bare W(110), reaction [C4H7O]* + Hf(MeCp)2Me(OMe) → Me* + [C4H7O]Hf(MeCp)2(OMe)* (Hf(MeCp)2Me(OMe) = methoxo(methyl)bis(methylcyclopentadienyl)hafnium) at a full inhibitor layer of butanal (bound by butanal → C4H7O* + ½ H2; 4.0 per nm²), less one molecule per cell,, 1.48 nm² cell, gas at 10 Pa / transition-state theory on optB88-vdW//r2SCAN+rVV10 (remark: not checked against measurements; from a constrained structure, not a true saddle; with estimated vibrations) / common logarithm of the forward reaction rate coefficient (per second, from the adsorbed state) at 250 °C: -1.1